First-principles data

DFT-LDA gives NbAu3Te4 (space group #215) a birefringence (extraordinary less ordinary index) of 0.000. SevenNet-l3i5 (machine-learned potential) gives ZnAuNiY (space group #160) (+2.25% biaxial strain in the (0001) plane, other dimensions held) (remark: without LO-TO splitting) a highest zone-center phonon frequency of 166 cm⁻¹.